Calculated properties

Compound; Space group; Case; Functional; Remark; Result; measured
orthorhombic WMo₂Si₆; C222; (001) face, 13.2 Å thick layer; DFT-PBEsol; -; surface energy γ 2.22 J/m2; -
anti-ThCr2Si2-type La₂BiO₂; -; neutral La vacancy, supercell of 25 atoms; DFT-r2SCAN; doubtful: the average over energy may be far from the value at the Fermi level itself, and can even change the other way; electronic DOS in a window of about ±0.4 eV centered on the Fermi energy 0.250 states/eV per atom; -
Rb2CaH4; I4/mmm; (001) surface, 7.3 Å film; DFT-PBEsol; -; surface energy γ 0.14 J/m2; -
rhombohedral Mg₂AlNbO₆; R3; -; DFT-PBE; -; "C13 78.57 GPa; C33 258.1 GPa; C44 71.00 GPa"; -
Ca2Pb3SnSb2; P-4m2; -; PET-OMat-S (machine-learned potential); doubtful: the cell and its end members may not have kept one structure; energy of mixing ΔE_mix (reference states: Ca₂Pb₃Sn₃ and Ca₂Pb₃Sb₃, both in space group P4̄m2) -0.401 meV per atom; -
zinc-blende tantalum monocarbide; -; (110) face, 3.4 Å thick layer; rev-vdW-DF2; -; work function Φ 4.69 eV; TaC (Fm-3m): work function = 3.8 eV
monoclinic GeSi₃O₈; C2; neutral Si vacancy (site 2 of 2), 24-atom host supercell, chemical potentials taken from the elemental phases; DFT (LDA); -; formation energy E_f 16.44 eV; -
trigonal PbZnSSe; P3m1; -; PBE+D3; doubtful: it includes the strain energy of another functional's geometry; formation energy per atom -0.56 eV atom⁻¹; -
alpha-potassium tetrahydroborate; F4̄3m; (110) face, 9.5 Å thick layer; DFT-PBE; -; surface energy γ 0.20 J/m2; -
h-ScN; P63/mmc; -; DFT-PBEsol; -; "ρ_calc 3.709 g/cc; ⟨dNN⟩ 2.134 Å; average distance from Sc to its 4 nearest neighbors 2.158 Å"; ScN (NaCl type, Fm-3m): density = 4.34 g/cm³ (298 K)
WGeSi; -; (001)-oriented film, t_film ≈ 12 Å, surface ∥ parent {110}_tet; DFT-PBE; -; electronic DOS in a window of about ±0.2 eV centered on the Fermi energy 0.627 states/eV per atom; -
CoP2; P21/c; (100) surface, 10.1 Å film; DFT-r2SCAN; -; surface energy γ 1.32 J/m2; -
α-quartz silicon dioxide; P3₁21; (0001) face, 5.4 Å thick layer; HSE06@PBE; -; electron affinity 4.21 eV; SiO2 (amorphous): electron affinity = 0.9 eV (298 K)
monoclinic Ti₈Si₇Ge; C2/m; Si-site As (site 2 of 5), 1 of 14 replaced; DFT-r2SCAN; -; electronic DOS in a window of about ±0.4 eV centered on the Fermi energy 0.532 states/eV per atom; -
eta-AuSn₄; Ccce; (110) face, 8.6 Å thick layer; DFT-PBEsol; -; work function Φ 4.15 eV; -
orthorhombic tantala (Ta₂O₅); Cmmm; Ta-site Nb, 1 of 8 replaced; HSE06@PBE; -; "computed widest DOS gap near the Fermi level EF 3.888 eV; computed occupied-unoccupied gap 3.888 eV"; undoped Ta2O5 (phase not stated): band gap = 4.0 eV